Calculated properties

formula; space group; system; method; remark; result
amorphous In-Ga-O with In:Ga = 2:1; -; "O atom (bonded to 3 In; 3.15 Å from the defect) at an O vacancy holding two H (charge 0; as two H on metals; the missing O was bonded to 4 In; nearest metals In at 2.2 Å, In at 2.2 Å, In at 2.3 Å, In at 2.4 Å and Ga at 3.7 Å)"; r²SCAN; "not checked against measurements; a learned potential made the glass; with the core hole its sign may differ"; "initial-state chemical shift of the O 1s binding energy from its mean in the defect-free film -0.37 eV; defect-induced initial-state shift in the O 1s binding energy of the same atom -0.09 eV"
gas-phase ligand exchange between SiH₂(CH₃)(N(CH₃)₂) and Al(CH₃)₃ to give SiH(CH₃)₂(N(CH₃)₂) and AlH(CH₃)₂; -; -; PBE0-D3(BJ)//ωB97X-D3(BJ); not checked against measurements; enthalpy change of the reaction at 298 K -3.4 kJ mol⁻¹
reaction H₂* + F* → HF* + H* on Rh(111) precovered with 11.9 F per nm²; -; in-plane cell area 1.01 nm²; RPBE//rev-vdW-DF2; "not checked against measurements; an adsorbed state may be short-lived"; surface reaction energy ΔE, each adsorbate in its own cell -1.91 eV
Si(100) 2×1 with both atoms of every dimer bearing one Br; -; "etch step (*Si)2SiBr2 + Br2(g) → (*Si)SiBr3 + *SiBr (Br2 breaking the Si-Si back bond; once the site has reacted with 1 Br2), surface area of 1.18 nm² per cell"; r2SCAN+rVV10; "includes the strain of a crowded layer; one ligand starts as a bridge to another atom; other bonds change too; the saddle covers only a later part of the step"; "Si-Br distance at the transition state (a bond that the reaction forms, shorter of two) 3.30 Å; Si-Br distance at the transition state (a bond that the reaction forms, longer of two) 5.02 Å; Br···Br separation in the transition state, a bond that is broken 2.34 angstrom; Si···Si separation in the transition state, a bond that is broken 2.54 angstrom; lower limit of the imaginary vibrational frequency at the transition state 49 1/cm"
single Fe adatom on the bare W termination of WC(0001); -; -; transition-state theory on r2SCAN+rVV10; this method missed its lab check on barriers; "per-path rate constant for hopping in the lowest-barrier direction at 25 °C 5.5e+07 s⁻¹; per-path rate constant for hopping in the lowest-barrier direction at 100 °C 4.8e+08 s⁻¹; per-path rate constant for hopping in the lowest-barrier direction at 250 °C 5.8e+09 s⁻¹; per-path rate constant for hopping in the lowest-barrier direction at 400 °C 2.3e+10 s⁻¹"
monoclinic HfO₂; P2₁/c; carbon-vacancy pair (C_O–V_O), O sites with 4 Hf ligands, mean bond length 2.20 Å, and 3 Hf ligands, mean bond length 2.08 Å, net spin moment 0 μB when the charge is 0 and 1 μB when it is -1; r²SCAN; such energies were too low in their lab check; E_abs for electron photoemission to the conduction band from q = -1 (vertical) 1.88 eV
gaseous ScBr2(NH2); -; name: amidodibromoscandium; binary-encounter-Bethe (BEB) theory on G0W0 levels//ωB97X-D3(BJ); not checked against measurements; "total electron-impact ionization cross section at 12 eV 0.910 Å²; total electron-impact ionization cross section at 15 eV 3.64 Å²; total electron-impact ionization cross section at 20 eV 7.39 Å²; total electron-impact ionization cross section at 30 eV 11.8 Å²; total electron-impact ionization cross section at 50 eV 14.8 Å²; total electron-impact ionization cross section at 70 eV 15.1 Å²"
H₃PO₄-promoted Si–N hydrolysis of the silicon nitride model cluster Si(NH₂)₃-N(SiH₃)₂ in water; -; extra explicit waters: 3, etchant: 1 M, mechanism: associative; ωB97M-V/SMD//B3LYP-D4; "this method missed its lab check; in ωB97M-V/SMD it lies below a neighboring minimum, so is no barrier from that side"; Gibbs energy of the hydrogen-transfer transition state TS5 referenced to infinitely separated reactants at 25 °C -47.7 kJ mol⁻¹